The Ga-N pair (Ga$_{\mathrm{Zr}}$–N$_{\mathrm{O}}$) in monoclinic zirconia (charge -1, spin 1/2, on the O site with 3 Zr at a mean 2.09 Å, about C1 symmetry, nucleus: O with 1 Ga at 1.93 Å and 2 Zr at 2.01 to 2.13 Å, 2.82 Å from the atom with the most spin) was studied in hybrid DFT (HSE06) (remark: this charge is never the stable one), where its smallest-magnitude principal value of the ¹⁷O hyperfine tensor equals -1.87 MHz, its ¹⁷O HFC principal value A$_{ii}$ (second largest in magnitude) equals -2.09 MHz, its ¹⁷O principal hyperfine coupling constant (largest in magnitude) equals -8.23 MHz and its core-polarisation term of the isotropic ¹⁷O HFCC equals 1.35 MHz.

Within hybrid DFT (HSE06), the Al-N pair (Al$_{\mathrm{Ge}}$–N$_{\mathrm{O}}$) in alpha-quartz germanium dioxide (charge +1, spin 1/2, about C1 symmetry, nucleus: O with 1 Al at 1.70 Å and 1 Ge at 1.71 Å, 2.56 Å from the atom with the most spin) is found to have a smallest-magnitude principal value of the ¹⁷O hyperfine tensor of -15.6 MHz, a ¹⁷O HFC principal value A$_{ii}$ (second largest in magnitude) of -15.9 MHz, a ¹⁷O principal hyperfine coupling constant (largest in magnitude) of -23.3 MHz and a core-polarisation term of the isotropic ¹⁷O HFCC of 1.42 MHz.

The Be-In pair (Be$_{\mathrm{Ga}}$–In$_{\mathrm{Ga}}$) in beta-gallium oxide (charge +1, spin 1, on the Ga site with 4 O at a mean 1.84 Å and the Ga site with 6 O at a mean 2.00 Å, about C1 symmetry, nucleus: O with 1 Be at 1.76 Å, 1 Ga at 2.16 Å and 1 In at 2.26 Å, with the most spin) was studied in hybrid DFT (HSE06), where its smallest-magnitude principal value of the ¹⁷O hyperfine tensor equals 33.9 MHz, its ¹⁷O HFC principal value A$_{ii}$ (second largest in magnitude) equals 39.6 MHz, its ¹⁷O principal hyperfine coupling constant (largest in magnitude) equals -158 MHz and its core-polarisation term of the isotropic ¹⁷O HFCC equals 57.9 MHz.

La on Hf's site next to W on Hf's site in monoclinic HfO2 [P21/c] (charge 0, spin 1/2, about C1 symmetry, nucleus: O with 1 W at 1.94 Å and 2 Hf at 2.16 to 2.17 Å, 1.94 Å from the atom with the most spin) was studied in hybrid DFT (HSE06), where its smallest-magnitude principal value of the ¹⁷O hyperfine tensor equals 6.83 MHz, its ¹⁷O HFC principal value A$_{ii}$ (second largest in magnitude) equals -8.44 MHz, its ¹⁷O principal hyperfine coupling constant (largest in magnitude) equals 10.4 MHz and its core-polarisation term of the isotropic ¹⁷O HFCC equals 1.44 MHz.

Within hybrid DFT (HSE06), Ni on Ti's site in anatase TiO2 [I41/amd] (charge +2, spin 1, about C2 symmetry, nucleus: O with 3 Ti at 1.91 to 2.00 Å, 2.72 Å from the atom with the most spin, mean of 2 alike) (remark: a lower, rearranged state exists) is found to have a smallest-magnitude principal value of the ¹⁷O hyperfine tensor of -0.74 MHz, a ¹⁷O HFC principal value A$_{ii}$ (second largest in magnitude) of -0.82 MHz, a ¹⁷O principal hyperfine coupling constant (largest in magnitude) of -10.1 MHz and a core-polarisation term of the isotropic ¹⁷O HFCC of 2.52 MHz.

Zr on La's site next to interstitial O in hexagonal La2O3 [P-3m1] (charge 0, spin 1/2, about Cs symmetry, nucleus: O with 1 O at 2.12 Å and 5 La at 2.42 to 2.99 Å, with the most spin) was studied in hybrid DFT (HSE06) (remark: this charge is never the stable one), where its smallest-magnitude principal value of the ¹⁷O hyperfine tensor equals -26.1 MHz, its ¹⁷O HFC principal value A$_{ii}$ (second largest in magnitude) equals -26.1 MHz, its ¹⁷O principal hyperfine coupling constant (largest in magnitude) equals -259 MHz and its core-polarisation term of the isotropic ¹⁷O HFCC equals 67.9 MHz.

Within hybrid DFT (HSE06), Ga on Al's site next to La on Al's site in alpha-Al2O3 [R-3c] (charge -1, spin 1/2, about C1 symmetry, nucleus: O with 3 Al at 1.82 to 1.94 Å, 1 Ga at 2.13 Å and 1 La at 2.80 Å, 2.13 Å from the atom with the most spin) (remark: this charge is never the stable one) is found to have a smallest-magnitude principal value of the ¹⁷O hyperfine tensor of -163 MHz, a ¹⁷O HFC principal value A$_{ii}$ (second largest in magnitude) of -163 MHz, a ¹⁷O principal hyperfine coupling constant (largest in magnitude) of -215 MHz and a core-polarisation term of the isotropic ¹⁷O HFCC of 11.4 MHz.

The F-N pair (F$_{\mathrm{O}}$–N$_{\mathrm{O}}$) in rutile tin dioxide (charge +1, spin 1/2, about C2v symmetry, nucleus: O with 3 Sn at 2.07 Å, 2.94 Å from the atom with the most spin, mean of 4 alike) was studied in hybrid DFT (HSE06), where its smallest-magnitude principal value of the ¹⁷O hyperfine tensor equals 1.21 MHz, its ¹⁷O HFC principal value A$_{ii}$ (second largest in magnitude) equals 1.54 MHz, its ¹⁷O principal hyperfine coupling constant (largest in magnitude) equals -3.29 MHz and its core-polarisation term of the isotropic ¹⁷O HFCC equals 0.88 MHz.

The B-N pair (B$_{\mathrm{Mg}}$–N$_{\mathrm{O}}$) in rock-salt magnesium oxide (charge +1, spin 1/2, about Cs symmetry, nucleus: O with 6 Mg at 2.00 to 2.14 Å, 3.18 Å from the atom with the most spin, mean of 2 alike) was studied in hybrid DFT (HSE06) (remark: this charge is never the stable one), where its smallest-magnitude principal value of the ¹⁷O hyperfine tensor equals 1.04 MHz, its ¹⁷O HFC principal value A$_{ii}$ (second largest in magnitude) equals 1.06 MHz, its ¹⁷O principal hyperfine coupling constant (largest in magnitude) equals -1.49 MHz and its core-polarisation term of the isotropic ¹⁷O HFCC equals 0.47 MHz.

The C-Sr pair (C$_{\mathrm{O}}$–Sr$_{\mathrm{Hf}}$) in ordered Hf$_{0.5}$Zr$_{0.5}$O$_2$ [Pc] (polar orthorhombic phase, Hf and Zr in alternate (001) planes, charge -1, spin 1/2, on the O site with 2 Hf and 1 Zr at a mean 2.11 Å, about C1 symmetry, nucleus: O with 2 Zr at 2.05 to 2.18 Å and 1 Hf at 2.12 Å, 2.83 Å from the atom with the most spin) was studied in hybrid DFT (HSE06), where its smallest-magnitude principal value of the ¹⁷O hyperfine tensor equals -9.16 MHz, its ¹⁷O HFC principal value A$_{ii}$ (second largest in magnitude) equals -9.33 MHz, its ¹⁷O principal hyperfine coupling constant (largest in magnitude) equals -20.2 MHz and its core-polarisation term of the isotropic ¹⁷O HFCC equals 2.66 MHz.

Within hybrid DFT (HSE06), N on O's site in bixbyite In2O3 [Ia-3] (charge +2, spin 1/2, about C1 symmetry, nucleus: O with 4 In at 2.16 to 2.23 Å, 2.71 Å from the atom with the most spin) is found to have a smallest-magnitude principal value of the ¹⁷O hyperfine tensor of -7.42 MHz, a ¹⁷O HFC principal value A$_{ii}$ (second largest in magnitude) of -7.89 MHz, a ¹⁷O principal hyperfine coupling constant (largest in magnitude) of -31.1 MHz and a core-polarisation term of the isotropic ¹⁷O HFCC of 6.29 MHz.

The Li-Mg pair (Li$_{\mathrm{Zn}}$–Mg$_{\mathrm{Zn}}$) in B4 zinc oxide (charge 0, spin 1/2, about Cs symmetry, nucleus: O with 1 Li at 1.89 Å, 1 Mg at 1.93 Å and 2 Zn at 1.94 Å, 3.36 Å from the atom with the most spin) was studied in hybrid DFT (HSE06), where its smallest-magnitude principal value of the ¹⁷O hyperfine tensor equals 1.20 MHz, its ¹⁷O HFC principal value A$_{ii}$ (second largest in magnitude) equals 1.25 MHz, its ¹⁷O principal hyperfine coupling constant (largest in magnitude) equals -8.66 MHz and its core-polarisation term of the isotropic ¹⁷O HFCC equals 2.69 MHz.

Within hybrid DFT (HSE06), the N-H pair (N$_{\mathrm{O}}$–H$_{\mathrm{i}}$) in bixbyite yttrium oxide (charge -1, spin 1/2, about C1 symmetry, nucleus: O with 4 Y at 2.21 to 2.28 Å, 4.42 Å from the atom with the most spin) (remark: this charge is never the stable one) is found to have a smallest-magnitude principal value of the ¹⁷O hyperfine tensor of -11.3 MHz, a ¹⁷O HFC principal value A$_{ii}$ (second largest in magnitude) of -11.7 MHz, a ¹⁷O principal hyperfine coupling constant (largest in magnitude) of -21.9 MHz and a core-polarisation term of the isotropic ¹⁷O HFCC of 2.15 MHz.

Within hybrid DFT (HSE06), the La-Y pair (La$_{\mathrm{Zr}}$–Y$_{\mathrm{Zr}}$) in zircon (ZrSiO$_4$) (charge 0, spin 1, about C1 symmetry, nucleus: O with 1 Si at 1.65 Å and 2 Zr at 2.12 to 2.89 Å, with the most spin) (remark: the defect's images may have set the spin's place) is found to have a smallest-magnitude principal value of the ¹⁷O hyperfine tensor of 19.7 MHz, a ¹⁷O HFC principal value A$_{ii}$ (second largest in magnitude) of 20.2 MHz, a ¹⁷O principal hyperfine coupling constant (largest in magnitude) of -122 MHz and a core-polarisation term of the isotropic ¹⁷O HFCC of 39.9 MHz.

As on Si's site next to Sn on Si's site in alpha-quartz SiO2 [P3221] (charge 0, spin 1/2, about C1 symmetry, nucleus: O with 1 Si at 1.62 Å and 1 As at 1.79 Å, 1.79 Å from the atom with the most spin) was studied in hybrid DFT (HSE06) (remark: this charge is never the stable one), where its smallest-magnitude principal value of the ¹⁷O hyperfine tensor equals -117 MHz, its ¹⁷O HFC principal value A$_{ii}$ (second largest in magnitude) equals -118 MHz, its ¹⁷O principal hyperfine coupling constant (largest in magnitude) equals -214 MHz and its core-polarisation term of the isotropic ¹⁷O HFCC equals 24.6 MHz.

The Li-Mg pair (Li$_{\mathrm{Zn}}$–Mg$_{\mathrm{Zn}}$) in IGZO [P2/m] (Ga and Zn ordered in rows, charge 0, spin 1/2, about C1 symmetry, nucleus: O with 1 Ga at 1.91 Å, 1 Li at 2.03 Å and 1 Zn at 2.03 Å, with the most spin) was studied in hybrid DFT (HSE06), where its smallest-magnitude principal value of the ¹⁷O hyperfine tensor equals 75.5 MHz, its ¹⁷O HFC principal value A$_{ii}$ (second largest in magnitude) equals 77.2 MHz, its ¹⁷O principal hyperfine coupling constant (largest in magnitude) equals -304 MHz and its core-polarisation term of the isotropic ¹⁷O HFCC equals 109 MHz.